Hf2Ta2SSe7 [P3m1], neutral Hf vacancy (site 1 of 2), 36-atom cell by HSE06+D3(BJ) -> density of states within about 0.4 eV of the Fermi level 0.359 states/eV per atom
C3 N3 Ti4 V2 [P3m1], O incorporated on the N sublattice (site 2 of 3), dopant: O, 11.1% by DFT (PBEsol) -> density of states within about 0.4 eV of the Fermi level 0.414 states/eV per atom
Br2 I4 Pt1 Rb2 [I4/mmm], neutral Br interstitial, calculated in a cell of 36 atoms by DFT (r2SCAN) -> largest shift of a host atom 0.167 Å
Co3 Si1 U2(10-10) slab [P6₃/mmc], 13.1-Å-thick slab by rVV10 -> density of states within about 0.2 eV of the Fermi level 1.602 states/eV per atom, spin polarisation near the Fermi level 8.82 %, largest spin moment on one atom 1.323 μB
In1 Pd2 Sr1 [P6₃/mmc], neutral Sr vacancy defect, calculated in a cell of 32 atoms by hybrid DFT (HSE06) -> density of states within about 0.4 eV of the Fermi level 0.370 states/eV per atom
O6 Sr1 V2(010) slab [C2/m], 7.3-Å-thick slab by hybrid DFT (HSE06) -> electron affinity 3.17 eV
Ir1 Nb1 Ta1 Ti1(110) slab [F-43m], 8.9-Å-thick slab by BLYP -> density of states within about 0.2 eV of the Fermi level 1.128 states/eV per atom
Au4 Pt1 Y5(101) slab [P4/mmm], 3.5-Å-thick slab by DFT (r2SCAN) -> mean distance to the nearest neighbour 2.789 Å, distance between the film's outermost nuclei 2.453 Å, shortest distance between two atoms 2.682 Å
TlSe-type InGaTe2 [I4/mcm], (100) surface, 4.1 Å film by HISS (remark: doubtful: it includes the strain energy of another functional's geometry) -> surface energy 0.22 J/m²
Ta3 W1 [R-3m], neutral W antisite on the Ta site, calculated in a cell of 32 atoms by DFT (PBEsol) -> density of states within about 0.4 eV of the Fermi level 1.029 states/eV per atom
InGa3Al2As2Sb4 [P1] by DFT (r2SCAN) -> hole mass (harmonic mean over directions) 0.114 m_e, median energy of the optical transitions 3.652 eV, energy of mixing from Ga2AlAsSb2 and In2AlAsSb2 in the Cm structure -0.740 meV/atom
Ag3SbSe3 [R-3], As substituting for Sb, 1 in 4 by hybrid DFT (HSE06) -> computed widest gap near the Fermi level 1.006 eV, computed gap between filled and empty levels 1.006 eV
C1 N2 Nb3 [P-6m2], neutral Nb vacancy defect (site 3 of 3), calculated in a cell of 48 atoms by DFT (r2SCAN) -> mean outward shift of the defect site's first shell of neighbours 0.117 Å, largest shift of a host atom 0.161 Å
Ag1 Cd1 Sc4 [Cmmm] by DFT (r2SCAN) -> volume 22.5 Å³ per atom
Al1 Co1 Mn1 Pt1(110) slab [F-43m], 8.4-Å-thick slab by DFT (r2SCAN) -> mean distance to the nearest neighbour 2.541 Å, distance between the film's outermost nuclei 6.561 Å, shortest distance between two atoms 2.486 Å
Sb2 Sn1 Zn1 [I-42d] by HISS -> computed widest gap near the Fermi level 0.943 eV, computed gap between filled and empty levels 0.943 eV; vs experiment: band gap = 0.4 eV (chalcopyrite, 298 K)